CuCaAs(11-20) surface [No. 187], 6.1 Å thick film
functional: DFT-PBEsol
N(E) within ~0.2 eV of EF: 0.183 states/eV per atom

AuPd4Nb5(110) surface [No. 123], 3.9 Å thick film
functional: DFT-PBEsol
N(E) within ~0.2 eV of EF: 1.204 states/eV per atom

Cr4V5(110) surface [No. 139], 12.3 Å thick film
functional: MGGAC
N(E) within ~0.2 eV of EF: 0.984 states/eV per atom

WV4(10-11) surface [No. 166], 10.6 Å thick film
functional: DFT (LDA)
N(E) within ~0.2 eV of EF: 1.307 states/eV per atom

AuPtNb(001) surface [No. 63], 9.2 Å thick film
functional: MS1
N(E) within ~0.2 eV of EF: 0.808 states/eV per atom

PtB(100) surface [No. 139], 9.5 Å thick film
functional: DFT-PBEsol
N(E) within ~0.2 eV of EF: 0.312 states/eV per atom

BiRuPb2O6(001) surface [No. 14], 4.2 Å thick film
functional: DFT-PBEsol
remark: not the ground state
N(E) within ~0.2 eV of EF: 0.413 states/eV per atom
electron spin polarization in an energy window around EF: 43.25 %
largest atomic spin magnetic moment: 0.147 μ_B

CaPtGe [Imm2], (100) surface, 6.5 Å film
functional: DFT-HSE06
N(E) within ~0.2 eV of EF: 0.337 states/eV per atom

CuAg3(10-10) surface [No. 194], 9.7 Å thick film
functional: WC
N(E) within ~0.2 eV of EF: 0.264 states/eV per atom

PtCaBa(100) surface [No. 129], 9.4 Å thick film
functional: DFT-PBEsol
N(E) within ~0.2 eV of EF: 0.471 states/eV per atom

Ni2Si(010) surface [No. 59], 9.4 Å thick film
functional: HSEsol
N(E) within ~0.2 eV of EF: 0.369 states/eV per atom

Au4Pd2Ti(100) surface [No. 12], 9.0 Å thick film
functional: mBEEF
N(E) within ~0.2 eV of EF: 0.550 states/eV per atom